First-principles data

Ba2Fe13O22 (barium iron oxide) (space group #64); PET-OMat-S (machine-learned potential) (remark: without LO-TO splitting); top optical phonon 669 cm⁻¹
scandium niobate (ScNbO4) (space group #65), under uniaxial strain of -1.6% in the [100] direction; PBEsol (remark: without LO-TO splitting); top optical phonon 819 cm⁻¹
sphalerite-type cadmium selenide; r²SCAN (remark: without LO-TO splitting); top optical phonon 164 cm⁻¹ [observed: zone-centre TO phonon = 169 cm⁻¹ (zincblende, 300 K)]
In2CS (space group I-42d); PBEsol (remark: without LO-TO splitting); top optical phonon 615 cm⁻¹
Pt5AlGe (platinum aluminum germanide) (space group #123); PET-OMAD-S (machine-learned potential) (remark: without LO-TO splitting); top optical phonon 259 cm⁻¹
Au2Cu3 (space group I4/mmm); PET-MAD-S 1.6 (machine-learned potential) (remark: without LO-TO splitting); top optical phonon 198 cm⁻¹
SrVNiAs2 (space group I-4m2); r²SCAN (remark: without LO-TO splitting); top optical phonon 317 cm⁻¹
C4H15B11Br6Pb (space group #2); PET-MAD-S 1.6+D3(BJ) (machine-learned potential) (remark: without LO-TO splitting); top optical phonon 3191 cm⁻¹
Al4N2AsSb (space group #25); PBEsol (remark: without LO-TO splitting); top optical phonon 657 cm⁻¹
ordered ScIn0.5Ga0.5O3 (space group #146); PBEsol (remark: without LO-TO splitting); top optical phonon 634 cm⁻¹
ordered NaAlAs0.75P0.25 (space group #1); PET-OMAD-S (machine-learned potential) (remark: without LO-TO splitting); top optical phonon 386 cm⁻¹
La-Rh-In-Pb compound La2RhIn4Pb2 (space group #139); MACE-MPA-0 (machine-learned potential) (remark: without LO-TO splitting); top optical phonon 167 cm⁻¹
Cd-Sc-Pd-Ni compound CdScPdNi (space group #216); r²SCAN (remark: without LO-TO splitting); top optical phonon 219 cm⁻¹
La-Rh-Cu-Bi compound La2Rh4CuBi3 (space group #115); PBEsol (remark: without LO-TO splitting); top optical phonon 209 cm⁻¹
Zr2CoGe (space group P21/m); PET-OMat-S (machine-learned potential) (remark: without LO-TO splitting); top optical phonon 233 cm⁻¹
NiMgAs (nickel magnesium arsenide) (space group #216); r²SCAN (remark: without LO-TO splitting); top optical phonon 288 cm⁻¹